DFT results

According to DFT-HSE06, CSiO$_4$ in P-6m2, hexagonal has a computed E$_g$ of 7.39 eV.
At the rigid-ion Morse (force field) level, LiScO$_2$ (lithium scandium oxide) in P4$_1$2$_1$2, tetragonal shows a bulk modulus B$_0$ of 79 GPa.
According to DFT-PBEsol, a nanosheet of ordered Sn$_{0.5}$Ge$_{0.5}$Sb$_2$Te$_4$ has an E$_{vac}$ − E$_{CBM}$ of 4.21 eV.
At the PBE+D4 level, ZnSiN$_2$ (zinc silicon nitride) in P-6m2, hexagonal (at a pressure of 12 GPa) shows a computed E$_g$ of 0.00 eV.